First-principles data

Within r²SCAN, Cs2LiPSe4 in Fddd is found to have a ρ of 3.74 g/cm3, a ΔE vs. competing phases of 5 meV/atom and a cohesive energy (E_coh) of 3.09 eV/atom. ThGeO4 in I41/a was studied in r²SCAN, where its ρ equals 7.99 g/cm3, its ΔE vs. competing phases equals -8 meV/atom and its cohesive energy (E_coh) equals 6.54 eV/atom. In the lab, ThGeO4 (I41/a) shows a density of 8.05 g/cm³ (scheelite (α), X-ray density). AlSiTe3 in P-31m was studied in r2SCAN+rVV10, where its ρ equals 4.99 g/cm3, its ΔE vs. competing phases equals -15 meV/atom and its cohesive energy (E_coh) equals 3.54 eV/atom. FePb2 in I4/mcm was studied in r²SCAN, where its ρ equals 11.33 g/cm3, its ΔE vs. competing phases equals 288 meV/atom, its cohesive energy (E_coh) equals 3.14 eV/atom and its density of states at the Fermi level equals 0.56 per eV per atom.